| crystal | space group | theory | calculated Eg (direct) [eV] |
|---|---|---|---|
| yttrium gallium oxide (Y4Ga2O9) | P21/c | HSE06 | 5.33 |